Task: estimate the RPBE//rev-vdW-DF2 result for the reaction Ru(Me-amd)2* + H* → Ru(Me-amd)* + HMe-amd* on Ru/Si-terminated CsCl-type RuSi(110) (HMe-amd: N,N'-dimethylacetamidine, Me-amd: N,N'-dimethylacetamidinate) (remark: this method puts whole depositions too far uphill).
Answer: reaction energy (each species adsorbed separately) 0.02 eV

Task: estimate the a collision-limit estimate on ωB97M-V//PBE0-D3(BJ) result for the gas-phase reaction [Ga(SiH3)3]2 → 2 Ga(SiH3)3 (remark: not checked against measurements; at the collision or kT/h limit).
Answer: log10 of an upper bound on the high-pressure rate constant in s⁻¹ (300 °C) 13.1 and log10 of an upper bound on the high-pressure rate constant in s⁻¹ (400 °C) 13.1

Q: What does a collision-limit estimate on PBE0-D3(BJ) with Lindemann falloff give for the gas-phase reaction SiBr2I2 → SiBrI2 + Br (remark: not checked against measurements)?
A: The log10 of an upper bound on the rate constant in s⁻¹ (300 °C, in 100 Pa of N2) is -14.9.

Task: estimate the transition-state theory on r2SCAN+rVV10 result for a single Al adatom on Si(100)-(2×1), with one H on each dimer atom (remark: this method missed its lab check on barriers; may depend on the cell and k-mesh; only a scale, as the barrier is under 3 kT).
Answer: rate per path of hopping in the easiest direction (100 °C) 1.8e+11 s⁻¹, rate per path of hopping in the easiest direction (250 °C) 3.8e+11 s⁻¹ and rate per path of hopping in the easiest direction (400 °C) 5.9e+11 s⁻¹

Task: estimate the transition-state theory on rev-vdW-DF2//r2SCAN+rVV10 result for the reaction O-H* + Hf(MeCp)2Me(OMe) → O-Hf(MeCp)2Me* + MeOH (Hf(MeCp)2Me(OMe) = methoxo(methyl)bis(methylcyclopentadienyl)hafnium) on a-WO3 with 4.1 OH/nm² (W native oxide model) (1.46 nm² supercell, gas pressure 10 Pa) (remark: this method missed its lab check on sticking probabilities; an upper limit; no saddle was found; one patch of a glass that a learned potential made).
Answer: log10 of the reaction probability per collision (250 °C) 0.0

Task: estimate the DFT-PBEsol result for Mn substituting for Al at the Σ3 (111)[1-10] symmetric tilt grain boundary in CsCl-type RuAl (3.24 solute atoms per nm²) (remark: the solute's site lies off the boundary plane).
Answer: magnetic moment of the Mn solute 2.65 μB

Q: What does optB88-vdW//rev-vdW-DF2 give for CH3NCH2* + O* -> CH3NCH* + OH* on Mo (111) (remark: the same calculation in rev-vdW-DF2 missed its lab check)?
A: The activation barrier from the separately adsorbed reactants is 1.06 eV.

Task: estimate the r2SCAN+rVV10 result for GeH4 adsorbed on bare amorphous InGaZnO4 (coverage 0.86 per nm², intact) (remark: one small patch, and a learned potential made the glass).
Answer: net Bader charge on the adsorbate 0.10 e and vacuum level shift on adsorption -0.56 eV